First-principles data

Task: estimate the HSE06 result for a substitutional vanadium impurity at the molybdenum site in MoNi5 intermetallic (space group #216) (25% V doping).
Answer: N(E) within ~0.4 eV of EF 0.575 states/eV per atom

Q: What does TM give for Mo3CP (space group #63)?
A: The N(E) within ~0.4 eV of EF is 0.694 states/eV per atom.

Task: estimate the LDA result for the (001) facet of titanium arsenide (Ti2As) (space group #139) (14.1 Å thin film) (remark: doubtful: it includes the strain energy of another functional's geometry).
Answer: E_surf 1.75 J/m^2

Q: What does r²SCAN give for a (110) film of ZrPd2In intermetallic (film thickness ~9 Å)?
A: The work function φ is 3.96 eV.

Q: What does PBEsol give for Ge_Si^0 (site 2 of 2) in Ti5Pt5Ge2Si3 (space group #44) (30-atom supercell, referenced to the pure elements)?
A: The formation energy E_f is 0.26 eV.

Task: estimate the rigid-ion Morse (force field) result for Mg2GeSi2O8 (space group #12).
Answer: modulus of rigidity (Hill average) 82.84 GPa, Young's modulus (Voigt–Reuss–Hill average) 206.9 GPa, highest Γ-point phonon frequency of the simulation cell 945.3 cm-1, VRH Poisson's ratio 0.249, speed of sound (longitudinal, polycrystalline) 8.150 km s⁻¹ and transverse sound velocity vt of the polycrystalline aggregate 4.713 km s⁻¹

Q: What does HSE06 give for the (110) surface of Ti2CrZn (space group P4/mmm) (4.3 Å film)?
A: The work function φ is 4.15 eV.

Q: What does HSE06 give for a (101) film of Mg3RhAg2 (about 9 Å thick (on the ordered crystal's own axes), with Au for the outermost Ag)?
A: The N(E) within ~0.2 eV of EF is 0.334 states/eV per atom.

Q: What does HSE06 give for a neutral Zr-on-Ti antisite (site 2 of 2) in Hf3Zr3Ti2N8 (space group Cm) (48-atom cell, from the pure elements) (remark: doubtful: it includes the strain energy of another functional's geometry)?
A: The formation energy E_f is -0.30 eV.

Q: What does r²SCAN give for Ti_Al in strontium aluminum arsenide (Sr3Al2As4) (space group #15) (1 in every 8 substituted)?
A: The calculated gap between the highest occupied and lowest unoccupied levels is 0.463 eV.

Q: What does HISS give for Cd3SeTe2 (space group Cc)?
A: The calculated lowest direct band-gap energy E_dir is 1.748 eV.

Q: What does PBEsol give for Au_Ru in RuCo2Ni intermetallic (space group #123) (25% Au doping)?
A: The N(E) within ~0.4 eV of EF is 1.479 states/eV per atom, the spin polarization around the Fermi energy is -8.25 %, the total spin magnetic moment of the cell is 12.53 Bohr magnetons and the largest on-site spin moment is 1.229 Bohr magnetons.

Task: estimate the optPBE-vdW result for a neutral Si-on-Sn antisite (site 2 of 3) in Sn3Ge2Si3 (space group P3m1) (32-atom cell, from the pure elements) (remark: doubtful: it includes the strain energy of another functional's geometry).
Answer: formation energy E_f -0.31 eV

Q: What does PBEsol give for VFe2Pt9 intermetallic (space group #123)?
A: The N(E) within ~0.4 eV of EF is 1.101 states/eV per atom, the spin polarization around the Fermi energy is -20.43 % and the largest on-site spin moment is 3.350 Bohr magnetons.

Q: What does r²SCAN give for an InGa2AsSb2(010) slab (space group #8) (6.5 Å thin film)?
A: The ionisation energy is 4.89 eV.

Q: What does PBEsol give for the (100) facet of Ta8Nb3 intermetallic (space group #12) (7.7 Å thin film)?
A: The work function φ is 3.97 eV.